Calculated properties

crystal, symmetry, system, functional, remark, result
In4GaP4As, Imm2, -, AM05, doubtful: it includes the strain energy of another functional's geometry, formation energy -0.23 eV per atom
B7N4P3, Cm, "nanosheet, 2 layers", r2SCAN, doubtful, ionization potential 4.27 eV
zinc-blende AlP, F-43m, "iridium replacing aluminum (Ir_Al), 1 in 27", MS1, doubtful: it includes the strain energy of another functional's geometry, substitution energy 3.35 eV
Au2Pd(10-11) surface, R-3m, 8.6 Å film, EAM (force field), -, surface energy 1.33 J/m²
RuHf2(110) surface, P4/mmm, 6.8 Å film, HISS, -, computed band gap 0.00 eV
Al3RhHf2, R-3m, "neutral antisite rhodium on the hafnium sublattice (Rh_Hf), 24-atom cell", HSE06, -, density of states within about 0.4 eV of the Fermi level 0.474 states/eV per atom
CaIrSn, P31m, "neutral Sn vacancy, 27-atom cell, from the pure elements", r2SCAN, -, formation energy 2.48 eV
Ti4GaGe7, C2, "neutral Ga-on-Ge antisite (site 5 of 5), 48-atom cell, from the pure elements", r2SCAN, -, formation energy -0.12 eV
AgHf6Sb2(10-10) surface, P-62m, 13.3 Å film, HSE12s, -, density of states within about 0.2 eV of the Fermi level 0.680 states/eV per atom
TaSeTe, P3m1, "nanosheet, 4 layers", HSE06+D3(BJ), -, density of states within about 0.2 eV of the Fermi level 0.535 states/eV per atom
Sc2FeC2, C2/m, -, PBEsol, -, lattice constant a 10.14 Å; lattice constant b 4.606 Å; lattice constant c 6.203 Å
VTe3, P2_1/m, "nanosheet, 2 layers", optPBE-vdW, -, net magnetic moment 0.14 μB per atom
Zn2Pt3La2, P2_1/m, -, r2SCAN, -, lattice constant a 4.132 Å; lattice constant b 7.473 Å; lattice constant c 9.739 Å
FeTiZr3Hf2Se2, Cm, -, mBEEF, doubtful: it includes the strain energy of another functional's geometry, energy of mixing from Hf3Zr3FeSe2 and Zr3Ti3FeSe2 in the P31m structure 16.86 meV/atom
Rh2Sc3Mg3, P-62m, "hafnium replacing scandium (Hf_Sc), 1 in 9", AM05, doubtful: it includes the strain energy of another functional's geometry, substitution energy 0.18 eV
HfMnAs2O8, I-4m2, "neutral oxygen monovacancy (V_O) (3-fold site), 36-atom cell", PBEsol, not the ground state, net spin moment of the cell 15 μB; largest spin moment on one atom 4.313 μB
W5Ta6Ti, Immm, "neutral antisite titanium on the tantalum sublattice (Ti_Ta) (next to 1 Ti and 7 W), 24-atom cell", r2SCAN, -, density of states within about 0.4 eV of the Fermi level 0.915 states/eV per atom
chalcopyrite MgGeP2, -, "copper replacing magnesium (Cu_Mg), 1 in 10", r2SCAN, -, substitution energy 1.84 eV
stannite-type HgCu2SiTe4, -, -, HSE12, -, computed band gap 1.07 eV
Ba4PoI4, C2/m, -, r2SCAN, -, volume 47.6 Å³ per atom
AuCuBaP4, Fdd2, -, LDA, doubtful: it includes the strain energy of another functional's geometry, formation energy -0.32 eV per atom
Nb5Se4, I4/m, "Sn substituting for Nb (12-fold site), 1 in 15", r2SCAN, -, substitution energy 2.10 eV
Ag3PS4, Pmn2_1, "rhodium replacing phosphorus (Rh_P), 1 in 4", OFR2, doubtful: it includes the strain energy of another functional's geometry, substitution energy 1.38 eV
Zn4Pt2La, P4_2/mnm, -, r2SCAN, -, density of states within about 0.4 eV of the Fermi level 0.377 states/eV per atom
Sr4P2ClBr, P2/m, -, HSE06, -, computed widest gap near the Fermi level 2.243 eV; computed gap between filled and empty levels 2.243 eV
Au4Nb(100) surface, I4/m, 9.6 Å film, r2SCAN+D3(BJ)+SOC, -, density of states within about 0.2 eV of the Fermi level 0.613 states/eV per atom
Ti8Si2C3N3, P-3m1, -, MACE-MPA-0 (machine-learned potential), -, shear modulus (Hill average) 148.0 GPa; Young's modulus (Hill average) 360.3 GPa; elastic constant C11 409.4 GPa; elastic constant C12 119.5 GPa; elastic constant C13 123.6 GPa; elastic constant C33 362.6 GPa
Cs3RbCu2As2, Pm, "Ba substituting for Rb, 1 in 4", PBEsol, "doubtful: the cells may be in different spin or electronic states, so their differences needn't come from the stated change", computed widest gap near the Fermi level 0.614 eV
wolframite-type MgMoO4, P2/c, "(010) surface, 11.4 Å film", r2SCAN+D3(BJ)-ATM, -, surface energy 0.72 J/m²
Sn3In5AuCu3, Cm, -, MACE-MPA-0 (machine-learned potential), -, formation energy -0.05 eV per atom
Ni2RhHf, P4/mmm, -, r2SCAN+rVV10, -, density of states within about 0.4 eV of the Fermi level 0.536 states/eV per atom; spin polarisation near the Fermi level -47.55 %; largest spin moment on one atom 0.340 μB
AlV2C MAX phase, -, "oxygen replacing carbon (O_C), 1 in 8", HSE06, doubtful: it includes the strain energy of another functional's geometry, substitution energy -1.39 eV